DFT results

Crystal & Symmetry & Method & Result \\
\hline
Ag$_{4}$InSr$_{2}$Zn$_{3}$ & P-4m2 & r2SCAN & Fermi-level DOS projected onto Sr 4d orbitals (per eV per Sr atom) 0.69; Fermi-level DOS projected onto Ag 4d orbitals (per eV per Ag atom) 0.044; Fermi-level DOS projected onto Zn 3d orbitals (per eV per Zn atom) 0.006; Fermi-level DOS projected onto In 5s orbitals (per eV per In atom) 0.047; Fermi-level DOS projected onto In 5p orbitals (per eV per In atom) 0.94 \\
C$_{16}$H$_{6}$N$_{4}$O$_{4}$ & P2$_{1}$ & r²SCAN+rVV10 & density-of-states mass of conduction electrons 4.2 m₀; conduction-band effective DOS at 300 K 2.2e+20 cm⁻³; ΔE to next CB 0.00 eV; effective mass of a hole (m*$_{h}$) 7.0 m₀; effective hole mass for density of states calculations 7.4 m₀; valence band effective density of states N$_{v}$ at 300 K 5e+20 cm⁻³ \\